At the ωB97M-V//ωB97X-D3(BJ) level, the gas-phase dissociative electron attachment e⁻ + Ru(Me-amd) → Ru⁻ + Me-amd (Me-amd: N,N'-dimethylacetamidinato) (remark: not checked against measurements; a ground state's spin is unsure; an atom's spin-orbit lowering may be too small) shows a thermochemical onset at 0 K of 2.03 eV. According to LC-ωPBE-D3(BJ)/SMD//B3LYP-D4, aqueous-phase scission of the germanium–oxygen bond in Ge(OH)₃-OGeH₃ (a molecular model for GeO₂) by the OH⁻ ion (explicit solvation by 3 further H2O, 1 mol dm⁻³ etchant, by an associative mechanism) (remark: this method missed its lab check) has a Δ‡G at 25 °C (greatest increase from the reactants or any preceding local minimum) of 37.5 kJ mol⁻¹ and a log10 of the Eyring rate constant per bond (s⁻¹) at 25 °C and 1 M etchant of 6.2.